| crystal | symmetry | method | result |
|---|---|---|---|
| RbAlVF₆ | No. 74 | r²SCAN+U | electron density-of-states effective mass 0.55 m_0; conduction band effective density of states N_c at 300 K 1e+19 cm^-3; energy offset of the next same-spin conduction band 1.29 eV; hole density-of-states effective mass 44 m_0; valence band effective density of states N_v at 300 K 7.3e+21 cm^-3; energy separation to the next valence band of the same spin 0.03 eV |
| Rb2NaWF6 | Fm-3m | r²SCAN+U | electron density-of-states effective mass 0.32 m_0; conduction band effective density of states N_c at 300 K 4.4e+18 cm^-3; energy offset of the next same-spin conduction band 2.33 eV; separation between the spin-up and spin-down conduction band minima 0.41 eV; effective mass of holes 11 m_0; hole density-of-states effective mass 19 m_0 |
| Na₃Pm₂TmSe₆ | No. 12 | r²SCAN+rVV10 | electron density-of-states effective mass 1.3 m_0; conduction band effective density of states N_c at 300 K 3.7e+19 cm^-3; energy distance from the lowest conduction band to the next 0.35 eV; effective mass of holes 0.91 m_0; hole density-of-states effective mass 1.7 m_0; valence band effective density of states N_v at 300 K 5.5e+19 cm^-3 |
| MnHCl₃ | No. 2 | r²SCAN+U+rVV10 | electron density-of-states effective mass 5.8 m_0; conduction band effective density of states N_c at 300 K 3.5e+20 cm^-3; energy offset of the next same-spin conduction band 0.11 eV; effective mass of holes 2.0 m_0; hole density-of-states effective mass 5.4 m_0; valence band effective density of states N_v at 300 K 3.2e+20 cm^-3 |
| Rb3Nd2TbS6 | C2/m | r²SCAN+rVV10 | electron density-of-states effective mass 1.3 m_0; conduction band effective density of states N_c at 300 K 3.9e+19 cm^-3; energy distance from the lowest conduction band to the next 0.37 eV; effective mass of holes 0.92 m_0; hole density-of-states effective mass 1.8 m_0; valence band effective density of states N_v at 300 K 6e+19 cm^-3 |
| FrU(PO4)2 | P-3m1 | r²SCAN+U | electron density-of-states effective mass 6.7 m_0; conduction band effective density of states N_c at 300 K 4.3e+20 cm^-3; energy offset of the next same-spin conduction band 0.08 eV; separation between the spin-up and spin-down conduction band minima 0.26 eV; hole density-of-states effective mass 25 m_0; valence band effective density of states N_v at 300 K 3.2e+21 cm^-3 |
| RbNa₂GaI₄ | No. 10 | r²SCAN+rVV10 | electron density-of-states effective mass 0.73 m_0; conduction band effective density of states N_c at 300 K 1.6e+19 cm^-3; energy distance from the lowest conduction band to the next 0.70 eV; effective mass of holes 1.5 m_0; hole density-of-states effective mass 3.9 m_0; valence band effective density of states N_v at 300 K 2e+20 cm^-3 |
| CeGdO₂I₂ | No. 99 | r²SCAN+rVV10 | electron density-of-states effective mass 3.9 m_0; conduction band effective density of states N_c at 300 K 1.9e+20 cm^-3; energy offset of the next same-spin conduction band 0.20 eV; hole density-of-states effective mass 23 m_0; valence band effective density of states N_v at 300 K 2.8e+21 cm^-3; energy separation to the next valence band of the same spin 2.30 eV |
| AgAuF₇ | No. 62 | DFT-r2SCAN | electron density-of-states effective mass 8.9 m_0; conduction band effective density of states N_c at 300 K 6.7e+20 cm^-3; energy offset of the next same-spin conduction band 0.00 eV; effective mass of holes 2.8 m_0; hole density-of-states effective mass 5.7 m_0; valence band effective density of states N_v at 300 K 3.4e+20 cm^-3 |
| C₁₄H₁₂CoN₈ | No. 2 | r²SCAN+rVV10 | electron density-of-states effective mass 5.0 m_0; conduction band effective density of states N_c at 300 K 2.8e+20 cm^-3; energy offset of the next same-spin conduction band 0.06 eV; separation between the spin-up and spin-down conduction band minima 0.47 eV; effective mass of holes 18 m_0; hole density-of-states effective mass 7.0 m_0 |
| TiVO₃ | No. 1 | r²SCAN+U | electron density-of-states effective mass 4.8 m_0; conduction band effective density of states N_c at 300 K 2.7e+20 cm^-3; energy offset of the next same-spin conduction band 0.08 eV; separation between the spin-up and spin-down conduction band minima 0.11 eV; effective mass of holes 14 m_0; hole density-of-states effective mass 13 m_0 |
| BaAl₄O₇ | No. 62 | DFT-r2SCAN | electron density-of-states effective mass 0.42 m_0; conduction band effective density of states N_c at 300 K 6.9e+18 cm^-3; energy distance from the lowest conduction band to the next 1.07 eV; effective mass of holes 9.0 m_0; hole density-of-states effective mass 12 m_0; valence band effective density of states N_v at 300 K 1.1e+21 cm^-3 |
| RbNa2CeCl6 | R3 | r²SCAN+U | electron density-of-states effective mass 41 m_0; conduction band effective density of states N_c at 300 K 6.5e+21 cm^-3; energy offset of the next same-spin conduction band 0.00 eV; separation between the spin-up and spin-down conduction band minima 0.84 eV; hole density-of-states effective mass 25 m_0; valence band effective density of states N_v at 300 K 3.2e+21 cm^-3 |
| LaMoO4 | Cmcm | r²SCAN+U | electron density-of-states effective mass 5.1 m_0; conduction band effective density of states N_c at 300 K 2.9e+20 cm^-3; energy offset of the next same-spin conduction band 0.00 eV; effective mass of holes 3.3 m_0; hole density-of-states effective mass 4.4 m_0; valence band effective density of states N_v at 300 K 2.3e+20 cm^-3 |
| ScAl3C3 | P63/mmc | DFT-r2SCAN | electron density-of-states effective mass 1.1 m_0; conduction band effective density of states N_c at 300 K 3e+19 cm^-3; energy distance from the lowest conduction band to the next 0.09 eV; effective mass of holes 0.36 m_0; hole density-of-states effective mass 0.56 m_0; valence band effective density of states N_v at 300 K 1e+19 cm^-3 |
| Na₄HgI₄ | No. 87 | r²SCAN+rVV10 | electron density-of-states effective mass 2.0 m_0; conduction band effective density of states N_c at 300 K 7.3e+19 cm^-3; energy distance from the lowest conduction band to the next 0.36 eV; effective mass of holes 2.8 m_0; hole density-of-states effective mass 10 m_0; valence band effective density of states N_v at 300 K 8.4e+20 cm^-3 |